Simulation summary

Li<sub>2</sub>Sn<sub>2</sub>Sr<sub>3</sub> (Immm, no. 71) (partner: MgO(001), face: (0 0 1)) was studied in r²SCAN, where its work of adhesion to MgO(001) (r2SCAN) equals 0.21 J/m^2, its W<sub>adh</sub>/(2γ_film) on MgO(001) calculated with r²SCAN equals 0.30 and its interfacial excess energy per unit area in contact with MgO(001) at the r²SCAN level equals 1.23 J/m^2.
Within r²SCAN, Al<sub>4</sub>FeMn (P4/mmm, no. 123) is found to have a work of adhesion to MgO(001) (r2SCAN) of 1.66 J/m^2 and a W<sub>adh</sub>/(2γ_film) on MgO(001) calculated with r²SCAN of 0.55.
Within r²SCAN, AgHf<sub>4</sub>Zn (P4/mmm, no. 123) is found to have a work of adhesion to MgO(001) (r2SCAN) of 0.42 J/m^2.
Within r²SCAN, Al<sub>4</sub>CaFe (Pmma, no. 51) is found to have a work of adhesion to MgO(001) (r2SCAN) of 0.33 J/m^2.
Within r²SCAN, Nb3Te4 (P63/m) (partner: MgO(001), face: (1 0 0)) is found to have a work of adhesion to MgO(001) (r2SCAN) of 0.49 J/m^2 and a W<sub>adh</sub>/(2γ_film) on MgO(001) calculated with r²SCAN of 0.50.
BCoMo (Pnma, no. 62) was studied in r²SCAN, where its work of adhesion to MgO(001) (r2SCAN) equals 1.17 J/m^2, its interfacial excess energy per unit area in contact with MgO(001) at the r²SCAN level equals 3.72 J/m^2 and its W<sub>adh</sub>/(2γ_film) on MgO(001) calculated with r²SCAN equals 0.15.
Within r²SCAN, Nb<sub>3</sub>Sb (Pm-3n, no. 223) is found to have a work of adhesion to MgO(001) (r2SCAN) of 1.20 J/m^2 and a W<sub>adh</sub>/(2γ_film) on MgO(001) calculated with r²SCAN of 0.29.
AsPd<sub>6</sub> (P4/mmm, no. 123) (partner: MgO(001), face: (0 0 1)) was studied in r²SCAN, where its work of adhesion to MgO(001) (r2SCAN) equals 1.10 J/m^2.